compound, symmetry, case, functional, result
La2SeF2Cl2, R-3m, +2.4% uniaxial strain along [1-100], rVV10, lowest optical phonon frequency at Γ (imaginary shown as negative) 53.69 cm-1
Ti5Au, Cmmm, -, PBEsol, lowest optical phonon frequency at Γ (imaginary shown as negative) 90.35 cm-1
Cu2Ga2STe3, C2, +1.8% [100]/[010] shear strain, r2SCAN, lowest optical phonon frequency at Γ (imaginary shown as negative) 63.30 cm-1
Zr2SSeTe2, P3m1, uniaxially strained by +0.5% along [11-20], rVV10, lowest optical phonon frequency at Γ (imaginary shown as negative) 23.78 cm-1
AgAlO2, P63/mmc, +0.75% uniaxial strain along [1-100], r2SCAN, "lowest optical phonon frequency at Γ (imaginary shown as negative) 47.44 cm-1; direction-averaged lattice contribution to the thermal conductivity at 300 K 41.66 W/m-K; basal-plane (⊥ c) lattice thermal conductivity at T = 300 K 44.39 W/m-K; phonon thermal conductivity along the c-axis at 300 K 36.21 W/m-K; isotopically pure lattice thermal conductivity κ_pure at 300 K, averaged over x, y and z 42.22 W/m-K"
VMoSi2, Pmm2, -, PBEsol, lowest optical phonon frequency at Γ (imaginary shown as negative) 163.1 cm-1; electron-phonon interaction constant lambda 0.440; electronic mean free path ℓ at 300 K 4.987 nm
Ni2Ag3, R-3m, -, r2SCAN, lowest optical phonon frequency at Γ (imaginary shown as negative) 50.01 cm-1
Sc4Te3SeS3, C2, -, r2SCAN, lowest optical phonon frequency at Γ (imaginary shown as negative) 18.44 cm-1; average high-frequency dielectric constant 10.71; orientationally averaged refractive index in the long-wavelength limit 3.272